Computed values

Q: What does PBE+U give for Ag₃CuSO [R3m, #160]?
A: The hole effective mass (harmonic mean over directions) is 0.479 m0 and the mixing energy relative to Ag₄SO and Cu₄SO in the P4̄3m structure is -8.782 meV per atom.

Task: estimate the PBE+D3(BJ) result for an isolated sheet of Hf₃S₅Se [R3, #146] (3-layer).
Answer: hole effective mass (harmonic mean over directions) 0.253 m0

Q: What does PBE+D3(BJ) give for an isolated sheet of CdI2-type magnesium diiodide [P3̄m1, #164] (2-layer)?
A: The hole effective mass (harmonic mean over directions) is 0.662 m0.

Task: estimate the PBE+D3(BJ) result for Ga6TeSe3S2 [Cm].
Answer: hole effective mass (harmonic mean over directions) 0.267 m0

Q: What does rev-vdW-DF2 give for an isolated sheet of WSeTe [P6₃mc, #186] (2-layer)?
A: The hole effective mass (harmonic mean over directions) is 0.581 m0.

Q: What does revPBE give for Cd₆S₃Te₂Se [P31m, #157]?
A: The hole effective mass (harmonic mean over directions) is 0.203 m0.

Q: What does DFT (PBE) give for an isolated sheet of ZnPtO₂ [P4/nmm, #129] (3-layer)?
A: The hole effective mass (harmonic mean over directions) is 1.372 m0.

Q: What does r2SCAN+rVV10 give for ZnMgSe₂ [R3̄m, #166] (remark: doubtful)?
A: The hole effective mass (harmonic mean over directions) is 0.560 m0.